{"formula": "Zn5S4Se", "sg": "I-4m2", "xc": "DFT (PBEsol)", "formation enthalpy [eV atom⁻¹]": -0.78}
{"formula": "Ag2InGe", "sg": "Fm-3m", "xc": "PET-OMat-S (machine-learned potential)", "formation enthalpy [eV atom⁻¹]": 0.14}
{"formula": "InGaPSb", "sg": "Pmm2", "xc": "r2SCAN meta-GGA", "remark": "doubtful: it includes the strain energy of another functional's geometry", "formation enthalpy [eV atom⁻¹]": -0.27}
{"formula": "MgCd2S2Se", "sg": "P3m1", "xc": "optB88-vdW", "remark": "doubtful: it includes the strain energy of another functional's geometry", "formation enthalpy [eV atom⁻¹]": -0.99}
{"formula": "K2SbNbO6", "sg": "Pmm2", "xc": "LAK", "remark": "doubtful: it includes the strain energy of another functional's geometry", "formation enthalpy [eV atom⁻¹]": -2.31}
{"formula": "Hf2ZrV2Se10", "sg": "R3m", "xc": "DFT (PBEsol)", "formation enthalpy [eV atom⁻¹]": -0.76}
{"formula": "MgZn5S6", "sg": "R3", "xc": "DFT (PBEsol)", "formation enthalpy [eV atom⁻¹]": -0.91}
{"formula": "TiTaNb5N7", "sg": "Cm", "xc": "DFT (PBE)", "formation enthalpy [eV atom⁻¹]": -1.29}
{"formula": "TiTaNbC3", "sg": "Pm", "xc": "WC", "remark": "doubtful: it includes the strain energy of another functional's geometry", "formation enthalpy [eV atom⁻¹]": -0.78}
{"formula": "Hf2ZrCN", "sg": "R3m", "xc": "DFT (PBEsol)", "formation enthalpy [eV atom⁻¹]": -1.18}
{"formula": "Pb2HfNbO6", "sg": "I4mm", "xc": "MACE-MPA-0 (machine-learned potential)", "formation enthalpy [eV atom⁻¹]": -2.39}
{"formula": "Mg6Zn2GaN", "sg": "P4/mmm", "xc": "PET-OMat-S (machine-learned potential)", "formation enthalpy [eV atom⁻¹]": 0.05}
{"formula": "Be3MnAu3Li", "sg": "R3", "xc": "DFT (PBE)", "remark": "doubtful: it includes the strain energy of another functional's geometry", "formation enthalpy [eV atom⁻¹]": -0.08}
{"formula": "TiVSi2", "sg": "Immm", "xc": "vdW-DF-cx", "remark": "doubtful: it includes the strain energy of another functional's geometry", "formation enthalpy [eV atom⁻¹]": -0.45}
{"formula": "HgTl2Te4", "sg": "I-4", "xc": "LAK", "remark": "doubtful: it includes the strain energy of another functional's geometry", "formation enthalpy [eV atom⁻¹]": -0.05}
{"formula": "BaCaMg4As4", "sg": "P2/m", "xc": "DFT (PBEsol)", "formation enthalpy [eV atom⁻¹]": -0.93}